crystal & symmetry & system & functional & calculated E$_g$ [eV] \\
\hline
(100) tetragonal Cu$_3$SbTe$_4$ surface & I-42m, no. 121 & film 12.1 angstroms in thickness & DFT (r2SCAN) & 0.0 \\
triclinic Al$_3$Sc$_6$InGa$_2$N$_{12}$ & P-1, no. 2 & - & r2SCAN+rVV10 & 1.7 \\
In2S & P31m & (10-10) surface, 5.7 Å film & hybrid DFT (HSE06) & 0.7 \\
(10-10) rhombohedral MnHfF$_6$ surface & R-3, no. 148 & film 6.7 angstroms in thickness & PBEsol+U & 4.9 \\
FrNa2SbS4 & I-42m & (100) surface, 3.7 Å film & r2SCAN+rVV10 & 2.7 \\
Hf2MoRu & P4/mmm & (110) surface, 4.6 Å film & PBEsol+DMFT & 0.0 \\
Nb5Ir4Rh & P4/mmm & (101) surface, 5.6 Å film & hybrid DFT (HSE06) & 0.0 \\
MoNi2 & P6/mmm & (10-11) surface, 10.2 Å film & hybrid DFT (HSE06) & 0.0 \\
BaSr2In3 & - & (101) film, about 8 Å thick ({310} on the underlying cubic axes), with Tl for the outermost In & hybrid DFT (HSE06) & 0.0 \\
(11-20) rhombohedral RbPdF$_6$ surface & R-3m, no. 166 & film 11.6 angstroms in thickness & HSE03 & 0.0 \\
(11-20) rhombohedral Ca$_2$LaBiO$_6$ surface & R-3, no. 148 & film 12.0 angstroms in thickness & DFT (PBEsol) & 1.6 \\
(100) tetragonal MnCo$_5$Ga$_2$ surface & I4/mmm, no. 139 & film 6.0 angstroms in thickness & hybrid DFT (HSE06) & 0.0 \\